Calculated properties

Crystal, Symmetry, Case, Theory, Remark, Result
diamond-cubic Ge, Fd-3m, P on Ge's site next to interstitial O, HSE06 hybrid DFT, -, "binding energy of the complex (> 0 is attractive) for p-type limit, E_F = E_v 0.53 eV; binding energy of the complex (> 0 is attractive) for E_F = E_v + E_g/2 0.53 eV; binding energy of the complex (> 0 is attractive) for n-type limit, E_F = E_c 0.53 eV; binding energy of the complex (> 0 is attractive) for neutral pair from neutral constituents 0.53 eV"
Ni3Sn4(10-11) slab, R-3m, "top layer Sn, then Sn and Ni", r2SCAN meta-GGA, -, direction-averaged surface stress (tensile positive) 0.6 N/m
InP, -, Cd-C pair (CdIn–CP), HSE06 hybrid DFT, C_P–Cd_In can rearrange into a lower defect, "binding energy of the complex (> 0 is attractive) for E_F = E_v + E_g/2 -0.50 eV; binding energy of the complex (> 0 is attractive) for n-type limit, E_F = E_c -0.50 eV; binding energy of the complex (> 0 is attractive) for neutral pair from neutral constituents 0.02 eV"
antifluorite K2Te, -, "I at the Te position (ITe), optimal growth conditions for forming the defect", r2SCAN+rVV10 with HSE06 band edges, -, formation energy with the Fermi level at midgap -0.53 eV
cubic Y2O3, Ia-3, "Zr on Y's site, site 8a at 0 0 0", HSE06 hybrid DFT, further charges may be stable, transition level ε(0/+) measured from the VBM 5.04 eV; transition level ε(0/+) measured down from the CBM 0.61 eV; transition level ε(-/0) measured from the VBM 5.42 eV; transition level ε(-/0) measured down from the CBM 0.23 eV
KNa2P3O9, P-1, "Cl at the O position (ClO), Wyck. 2i, x/a = 0.39, y/b = 0.11, z/c = 0.23", DD-RSH-CAM, -, transition level ε(-/+) measured from the VBM 6.78 eV; transition level ε(-/+) measured down from the CBM 3.59 eV
ZnO, -, "Co at the Zn position (CoZn), optimal growth conditions for forming the defect", r2SCAN with HSE06 band edges, further charges may be stable, formation energy with the Fermi level at midgap 0.05 eV
CaCu2S2, P-3m1, S vacancy (VS), r2SCAN with HSE06 band edges, -, PL band width W(300 K) for hole capture by the -1 state 0.47 eV
diamond-cubic C, -, "vacancy-assisted diffusion of substitutional Te on C sites, q = 0", r2SCAN meta-GGA, "r2SCAN's barrier changed by -0.51 eV from the smaller supercell to the larger, so it may not be converged in the cell's size", migration barrier for 3D diffusion 10.74 eV
MgCr2S4(100) slab, Fd-3m, "top layer half a plane of Mg, then 2 S, from the bulk band edges", HSE06 hybrid DFT, -, CBM depth below vacuum 4.06 eV
BaCo2(PO4)2(0001) slab, R-3, "top layer half a plane of Ba, then O", r2SCAN+U, -, direction-averaged surface stress (tensile positive) -0.3 N/m
TlLaGeSe4, Pbca, Al at the Ge position (AlGe), HSE06 hybrid DFT, further charges may be stable, transition level ε(-/+) measured from the VBM 0.20 eV; transition level ε(-/+) measured down from the CBM 1.79 eV